Simulation summary

Within HSE, LaZnGa2 in R-3m is found to have a stiffness matrix element C13 of 41.23 GPa, a stiffness matrix element C33 of 105.8 GPa, a stiffness matrix element C44 of 56.70 GPa, a Poisson's ratio from the Hill-averaged bulk and shear moduli of 0.230, a longitudinal wave velocity of the polycrystalline aggregate of 4.438 km/s and a transverse elastic wave velocity in the polycrystal of 2.627 km/s.